* Y3TiCd5Si6 [P31m]: PBEsol formation energy -0.28 eV per atom
* Al2Ga2Sr [Imm2], (010)-oriented surface, 6.7 Å thick film: PBEsol work function 3.92 eV
* ordered W0.5Mo0.5Ge0.5Si1.5 [Amm2]: PET-MAD-S 1.6 (machine-learned potential) (remark: without LO-TO splitting) highest zone-center phonon 412 cm⁻¹
* ordered Hf0.5Zr0.5S2 [P2/m], Bi_Hf defect, substitution level 1/4: r2SCAN+rVV10 calculated widest gap near the Fermi level 1.319 eV, calculated gap between filled and empty levels 0.000 eV